Ru$_2$Ba$_5$O$_{10}$ in #20 by r²SCAN → Ru-site V$_{zz}$ -1.72 ×10²¹ V/m², asymmetry parameter η of the Ru EFG tensor 0.38, abs(C$_Q$) for Ru 19.1 MHz, frequency of the uppermost Ru NQR line 5.58 MHz
C$_{12}$H$_{16}$N$_6$O$_2$ in #15 by r2SCAN+rVV10 → O-site V$_{zz}$ 16.4 ×10²¹ V/m², asymmetry parameter η of the O EFG tensor 0.44, abs(C$_Q$) for O 10.2 MHz, frequency of the uppermost O NQR line 2.95 MHz
HfS$_2$ in #166 by r2SCAN+rVV10 → Hf-site V$_{zz}$ -1.12 ×10²¹ V/m², asymmetry parameter η of the Hf EFG tensor 0.00, abs(C$_Q$) for Hf 91.7 MHz, frequency of the uppermost Hf NQR line 19.6 MHz, S-site V$_{zz}$ -0.51 ×10²¹ V/m², asymmetry parameter η of the S EFG tensor 0.00
PtFr$_4$O$_4$ in #87 by r2SCAN+rVV10 → Fr-site V$_{zz}$ 24.3 ×10²¹ V/m², asymmetry parameter η of the Fr EFG tensor 0.08, O-site V$_{zz}$ 7.32 ×10²¹ V/m², asymmetry parameter η of the O EFG tensor 0.63, abs(C$_Q$) for O 4.53 MHz, frequency of the uppermost O NQR line 1.27 MHz
Zr$_2$MgYN in #123 by r²SCAN → Y-site V$_{zz}$ -9.62 ×10²¹ V/m², asymmetry parameter η of the Y EFG tensor 0.00, Mg-site V$_{zz}$ -0.03 ×10²¹ V/m², Zr-site V$_{zz}$ -16.7 ×10²¹ V/m², asymmetry parameter η of the Zr EFG tensor 0.42, abs(C$_Q$) for Zr 70.9 MHz
Ba3Bi2RuO9 in P-3c1 by r²SCAN → Bi-site V$_{zz}$ -2.90 ×10²¹ V/m², asymmetry parameter η of the Bi EFG tensor 0.05, abs(C$_Q$) for Bi 29.6 MHz, frequency of the uppermost Bi NQR line 4.94 MHz, Ru-site V$_{zz}$ 1.07 ×10²¹ V/m², asymmetry parameter η of the Ru EFG tensor 0.02
EuPtGe in P213 by r²SCAN → Eu-site V$_{zz}$ 4.01 ×10²¹ V/m², asymmetry parameter η of the Eu EFG tensor 0.00, abs(C$_Q$) for Eu 87.5 MHz, frequency of the uppermost Eu NQR line 26.3 MHz, Ge-site V$_{zz}$ 8.41 ×10²¹ V/m², asymmetry parameter η of the Ge EFG tensor 0.00
BiCu3Cr4O12 in Im-3 by r2SCAN+U → Bi-site V$_{zz}$ 0.00 ×10²¹ V/m², Cu-site V$_{zz}$ -8.77 ×10²¹ V/m², asymmetry parameter η of the Cu EFG tensor 0.22, abs(C$_Q$) for Cu 46.7 MHz, frequency of the uppermost Cu NQR line 23.5 MHz, Cr-site V$_{zz}$ 4.59 ×10²¹ V/m²
Pt$_5$RhFe$_6$ in #71 by r²SCAN → Rh-site V$_{zz}$ 2.66 ×10²¹ V/m², asymmetry parameter η of the Rh EFG tensor 0.09
IrCo$_3$Sc$_2$ in #166 by r²SCAN → Sc-site V$_{zz}$ 1.00 ×10²¹ V/m², asymmetry parameter η of the Sc EFG tensor 0.00, abs(C$_Q$) for Sc 5.30 MHz, frequency of the uppermost Sc NQR line 1.14 MHz, Co-site V$_{zz}$ -4.13 ×10²¹ V/m², asymmetry parameter η of the Co EFG tensor 0.87
SrLa2Ni in C2/m by r²SCAN → Sr-site V$_{zz}$ -3.52 ×10²¹ V/m², asymmetry parameter η of the Sr EFG tensor 0.15, abs(C$_Q$) for Sr 25.9 MHz, frequency of the uppermost Sr NQR line 4.32 MHz, La-site V$_{zz}$ 6.41 ×10²¹ V/m², asymmetry parameter η of the La EFG tensor 0.80
In$_2$Ba$_4$Te$_2$Se$_5$ in #127 by r2SCAN+rVV10 → In-site V$_{zz}$ -2.80 ×10²¹ V/m², asymmetry parameter η of the In EFG tensor 0.94, abs(C$_Q$) for In 52.2 MHz, frequency of the uppermost In NQR line 8.04 MHz, Te-site V$_{zz}$ -30.5 ×10²¹ V/m², asymmetry parameter η of the Te EFG tensor 0.09
Rh$_5$BaAs$_2$ in #71 by r²SCAN → Ba-site V$_{zz}$ 4.76 ×10²¹ V/m², asymmetry parameter η of the Ba EFG tensor 0.07, abs(C$_Q$) for Ba 27.2 MHz, frequency of the uppermost Ba NQR line 13.6 MHz, As-site V$_{zz}$ 9.71 ×10²¹ V/m², asymmetry parameter η of the As EFG tensor 0.24
Mo$_3$Lu$_2$O$_{12}$ in #60 by r²SCAN → Lu-site V$_{zz}$ 3.30 ×10²¹ V/m², asymmetry parameter η of the Lu EFG tensor 0.30, abs(C$_Q$) for Lu 278 MHz, frequency of the uppermost Lu NQR line 59.1 MHz
Ta4RhC2 in Cmcm by r²SCAN → Rh-site V$_{zz}$ 10.7 ×10²¹ V/m², asymmetry parameter η of the Rh EFG tensor 0.88, C-site V$_{zz}$ -0.30 ×10²¹ V/m², asymmetry parameter η of the C EFG tensor 0.28
Ba2HoCu4O8 in Cmmm by r²SCAN → Ba-site V$_{zz}$ 10.6 ×10²¹ V/m², asymmetry parameter η of the Ba EFG tensor 0.61, abs(C$_Q$) for Ba 60.7 MHz, frequency of the uppermost Ba NQR line 32.2 MHz
SnMgSi$_2$O$_6$ in #15 by r²SCAN → Si-site V$_{zz}$ -2.90 ×10²¹ V/m², asymmetry parameter η of the Si EFG tensor 0.38
VAl$_2$O$_5$ in #63 by r2SCAN+U → Al-site V$_{zz}$ -2.15 ×10²¹ V/m², asymmetry parameter η of the Al EFG tensor 0.98, abs(C$_Q$) for Al 7.64 MHz, frequency of the uppermost Al NQR line 2.03 MHz, V-site V$_{zz}$ 11.3 ×10²¹ V/m², asymmetry parameter η of the V EFG tensor 0.28
K$_2$EuWO$_8$P in #73 by r²SCAN → P-site V$_{zz}$ 1.58 ×10²¹ V/m², asymmetry parameter η of the P EFG tensor 0.02
HfAg$_3$CsS$_4$ in #215 by r2SCAN+rVV10 → Cs-site V$_{zz}$ 0.00 ×10²¹ V/m², Ag-site V$_{zz}$ -4.36 ×10²¹ V/m², asymmetry parameter η of the Ag EFG tensor 0.00, Hf-site V$_{zz}$ 0.00 ×10²¹ V/m², S-site V$_{zz}$ -6.76 ×10²¹ V/m², asymmetry parameter η of the S EFG tensor 0.00
Ir6GaAl5 in Cmmm by r²SCAN → Ga-site V$_{zz}$ -0.09 ×10²¹ V/m², asymmetry parameter η of the Ga EFG tensor 0.07, abs(C$_Q$) for Ga 0.361 MHz, frequency of the uppermost Ga NQR line 0.181 MHz
ScCaRbCl$_6$ in #163 by r2SCAN+rVV10 → Rb-site V$_{zz}$ -1.19 ×10²¹ V/m², asymmetry parameter η of the Rb EFG tensor 0.00, abs(C$_Q$) for Rb 3.83 MHz, frequency of the uppermost Rb NQR line 1.92 MHz, Ca-site V$_{zz}$ 0.75 ×10²¹ V/m², asymmetry parameter η of the Ca EFG tensor 0.00
Sr2PtScO6 in Fm-3m by r²SCAN → Sr-site V$_{zz}$ 0.00 ×10²¹ V/m², Pt-site V$_{zz}$ 0.00 ×10²¹ V/m², Sc-site V$_{zz}$ 0.00 ×10²¹ V/m², O-site V$_{zz}$ 9.86 ×10²¹ V/m², asymmetry parameter η of the O EFG tensor 0.00, abs(C$_Q$) for O 6.11 MHz
NiBiTeO$_6$ in #163 by r2SCAN+U → Bi-site V$_{zz}$ -9.78 ×10²¹ V/m², asymmetry parameter η of the Bi EFG tensor 0.00, abs(C$_Q$) for Bi 99.8 MHz, frequency of the uppermost Bi NQR line 16.6 MHz, Ni-site V$_{zz}$ -0.08 ×10²¹ V/m², asymmetry parameter η of the Ni EFG tensor 0.00